DFT results

| formula | system | theory | remark | result |
|---|---|---|---|---|
| H2F3⁻-induced splitting of Si(OSiH3)F2-OSiH3 (SiO2 model cluster) at its Si–O bond under aqueous conditions | extra explicit waters: 3, etchant: 1 M, mechanism: associative | ωB97M-V/C-PCM//B3LYP-D4 | this method missed its lab check | Gibbs energy of the third intermediate relative to the separated reactants (adduct, 25 °C) 5.2 kJ/mol |
| polar orthorhombic Hf0.5Zr0.5O2(001) thin film (space group Pca2_1) with silicon-terminated CoSi2(001) top and bottom electrodes shorted together | single-domain ordered alloy with 12 cation layers, abrupt contacts to fluorite-type CoSi2 strained to the film's lattice, zero of polarization at cubic fluorite | TASK on r²SCAN+rVV10 geometries | not checked against measurements; the electrode is strained by up to 5.1% | out-of-plane electric field in the film (negative if it opposes the polarization) 0.2 MV/cm |
| amorphous InGaZnO_x (In/Ga/Zn molar ratio 1/4/1) | O atom (bonded to 3 Ga; 3.65 Å from the defect) (the higher in coupling of 2 such) at an O vacancy holding two H (charge +2; as one H on metal and a hydroxyl; the missing O was bonded to 2 Ga and 1 Zn; nearest metals Ga at 1.9 Å, Ga at 2.2 Å, Zn at 2.6 Å, Ga at 3.0 Å and Ga at 3.6 Å) | LAK on r²SCAN geometries | such values missed their lab check; a learned potential made the glass | quadrupole coupling C_Q of ¹⁷O 5.79 MHz |
| Co diffusion along the Σ5(210)[001] STGB in fcc Rh | - | DFT (PBEsol) | the same calculation in r2SCAN missed its lab check | segregation energy from its most stable site in bulk Rh (negative if bound) -0.27 eV |
| single Si vacancy in the near-interface region of Si2N2O on (001)-oriented Si | 5.2 Å into Si from interface 1, 4-fold Si-coordinated site | HSE06 hybrid DFT | one site in one model; one charge is only metastable; a nearby site is lower; a lower state of another sort isn't counted; this method missed its lab check | vertical level above valence band of Si (charge -1 to -2) 1.49 eV; relaxation energy after the vertical transition (charge -1 to -2) 0.34 eV; vertical level above valence band of Si (charge -2 to -1) 0.81 eV; relaxation energy after the vertical transition (charge -2 to -1) 0.33 eV; mass-weighted displacement ΔQ between the charge states (-1/-2) 4.9 amu^½ Å |
| hydroxylated α-cristobalite SiO2(101) (single silanols, 4.9 OH/nm²) | band of the Si-O stretch of OH bonded to Si (mixed with the motion of the slab's own bonds; bend of OH bonded to Si; the higher in wavenumber of 2 such; 4 modes per cell) at the reacting site before the step Ga-O-H* + HfCl4 → Ga-O-HfCl3* + HCl (earlier: GaMe3 binds at O-H and loses Me as CH4, then H2O replaces the grafted group's Me with OH, releasing CH4 (twice)), in-plane cell area of 1.6 nm² | DFT (PBEsol) | not checked against measurements; another conformer than in r2SCAN+rVV10; rough, from few k-points | infrared intensity (per cell, summed over both in-plane directions) 360 km/mol |
| cyclic adsorbate cyclo[C(CH3)(NCH3)N(CH3)Si] on a Ni(111) slab | - | optB88-vdW//rev-vdW-DF2 | the same calculation in rev-vdW-DF2 missed its lab check; a bond is so stretched that an adsorbate may be little more than its pieces; some starts fell apart, so it may be short-lived | formation energy (against CH4(g), NH3(g), SiH4(g) and H2(g)) 2.74 eV |
| gas-phase conversion of SnCl3F to SnCl2F2 via protonolysis by HF with release of HCl | - | transition-state theory with Eckart tunneling on PBE0-D3(BJ)//ωB97X-D3(BJ) | the same calculation in ωB97M-V missed its lab check on rates | log10 of the rate constant in cm³ molecule⁻¹ s⁻¹ (100 °C, high-pressure limit) -20.5; log10 of the rate constant in cm³ molecule⁻¹ s⁻¹ (200 °C, high-pressure limit) -19.0; log10 of the rate constant in cm³ molecule⁻¹ s⁻¹ (300 °C, high-pressure limit) -17.9; log10 of the rate constant in cm³ molecule⁻¹ s⁻¹ (400 °C, high-pressure limit) -17.2 |
| individual In atom on the (111) surface of Ir | - | DFT (PBEsol) | the same calculation in r2SCAN+rVV10 missed its lab check on metal adatoms | adsorption energy from the free atom (negative if bound) -3.594 eV |
| amorphous InGaZnO_x (In/Ga/Zn molar ratio 10/1/1) | O atom (neighbours Ga at 1.85 Å (which has 4 O), Zn at 1.96 Å (4 O), In at 2.17 Å (6 O), In at 2.43 Å (4 O); 3.01 Å from the defect) at an O vacancy with one H 2.5 Å away (charge -1; as H on metal; the missing O was bonded to 3 In and 1 Ga; the metals nearest to the vacant site are Ga at 1.6 Å, In at 2.1 Å, In at 2.2 Å, In at 2.4 Å and In at 3.6 Å) | r²SCAN ΔSCF | not checked against measurements; a learned potential made the glass; the structure isn't a minimum in HSE06; metals trap two of the electrons, and in HSE06 such forms are almost never as stable as charge +1; without the cell's charged background, about 0.2 eV higher per unit of positive charge | core-level O 1s binding-energy shift (relative to its element's mean in the defect-free film) 0.23 eV |
| transition state of the gas-phase reaction Hf(CH3)2Cp2 + Si(OH)3(Si(OH)3) → Hf(Si(OH)3)(CH3)2Cp + Si(OH)3(cyclo[CHCHCHCHCH]) | singlet path; second reactant: a molecular model of an oxygen vacancy, which is an Si-Si bond; surface modeled: silica | ωB97X-D3(BJ) | another of the model's groups binds in the highest saddle, which may lie too low | Si-C distance (forming bond) 2.25 Å; Si-C Mayer bond order (forming bond) 0.48 |
| Si | H interstitial complexed with an Ag substitutional (H_{i}–Ag_{Si}), charge 0, spin 1, about C3v symmetry, nucleus: Si with 4 Si at 2.33 to 2.36 Å, 2.33 Å from the atom with the most spin, mean of 6 alike | r²SCAN on HSE06 geometries | not fully relaxed; the isotropic part lacks core polarization | isotropic ²⁹Si hyperfine coupling a -3.21 MHz; axial ²⁹Si hyperfine coupling b (A∥ = a + 2b) -1.54 MHz |